DFT results

With B2GP-PLYP-D3(BJ)//ωB97X-D3(BJ), we obtain for the gas-phase dissociative ionization e⁻ + GeCl(OEt) → Ge(OEt)⁺ + Cl + 2 e⁻ (remark: not checked against measurements) a reaction threshold energy from thermochemistry at 0 K of 10.58 eV.
With B2GP-PLYP-D3(BJ)//ωB97X-D3(BJ), we obtain for the gas-phase dissociation AlBr3(py) → AlBr3 + pyridine (py: pyridine) (remark: not checked against measurements) a BDE(0 K) of 1.77 eV.
With RPBE-D3//r2SCAN+rVV10, we obtain for hexafluoroacetylacetone (enol) adsorbed on β-Si3N4(0001) with 6.0 F and 6.0 NH per nm² (coverage 0.67 × 10¹⁴ cm⁻², molecular state) (remark: not checked against measurements) an E_ad (negative values indicate attraction to the surface) of -0.43 eV.
Calculations on gaseous Ge(O)H⁺ (singlet, rearranged, cation of: hydridooxogermanium) with ωB97X-D3(BJ) yield a r(Ge-O) of 1.664 Å, a r(Ge-H) of 2.629 Å and a ∠H–Ge–O of 0 degrees.
With r2SCAN+rVV10, we obtain for a free-standing (211) film of 4 cation layers cut from antipolar orthorhombic (Pbca) ZrO2 (indexed on a 10.1 × 5.3 × 5.1 Å cell, bare) (remark: not checked against measurements; the k-mesh can miss a band edge) an E_vac − E_VBM averaged over both surfaces of 7.07 eV, a mean electron affinity of the two faces of 3.05 eV and a calculated E_gap (counting any surface states) of 4.02 eV.
With r2SCAN meta-GGA, we obtain for an extra H atom in amorphous Ti37Al27C36 (mean over cells, most stable site half filled in equilibrium with ideal H2 gas) (remark: not checked against measurements; a learned potential made the glass) a common logarithm of the gas pressure p (bar) at 25 °C of -8.9, a common logarithm of the gas pressure p (bar) at 100 °C of -5.7 and a common logarithm of the gas pressure p (bar) at 400 °C of -0.1.
With r2SCAN meta-GGA, we obtain for a N vacancy defect (Vac_N) in Si₂N₂O (space group Cmc2₁, No. 36) (spin-polarized, total moment 0 μB at charge state +3 and 1 μB at charge state +2) (remark: the same atoms are lower as another defect; one charge is never the lowest (negative U)) a mass-weighted structural difference ΔQ = (Σ m_i ΔR_i²)^½ between charge states +3 and +2 of 5.85 amu^½ Å and a largest single-atom relaxation between charge states +3 and +2 of 0.83 Å.
Calculations on polar orthorhombic (Pca21) Hf0.5Zr0.5O2 with Gd on 3.12% of the cation sites and Ta on 3.12% of the cation sites (stress-free, one quasi-random Hf15Zr15GdTaO64 cell, single domain, axis 1 the long one and 3 along the polarization as counted from fluorite) with HSE06 hybrid DFT (remark: not checked against measurements) yield an elastic stiffness constant C11 of 350 GPa, an elastic stiffness constant C22 of 408 GPa, an elastic stiffness constant C33 of 397 GPa, an elastic stiffness constant C23 of 131 GPa, an elastic stiffness constant C13 of 99 GPa and an elastic stiffness constant C12 of 135 GPa.